Computed values

According to LAK on r2SCAN geometries, a Ga atom (bonded to 5 O; 2.36 Å from the defect) at an O vacancy with one H 4.1 Å away (charge -1; as H on metal; the missing O was bonded to 1 In and 2 Ga; the metals nearest to the vacant site are In at 1.6 Å, In at 1.6 Å, In at 2.9 Å, In at 3.2 Å and Ga at 3.5 Å) in amorphous ternary oxide containing indium and gallium in a mole ratio of 2 to 1 (remark: such values missed their lab check; a learned potential made the glass; metals trap two of the electrons, and in HSE06 such forms are almost never as stable as charge +1) has a C_Q(⁷¹Ga) of 18.6 MHz.